First-principles data

Compound  Space group  System  Theory  Remark  E − E_ref per 8-atom cell (ref. = spin state with local moments up to 0.74 μB and a summed moment of 3.43 μB) [eV]
Pt  Fm-3m  free-standing 0.74 nm diameter [110] nanowire, 8 atoms per unit cell, competing magnetic state with local moments up to 0.46 μ_B summing to 2.26 μ_B  r2SCAN on rescaled PBEsol geometries  functionals differ widely on its moments  0.004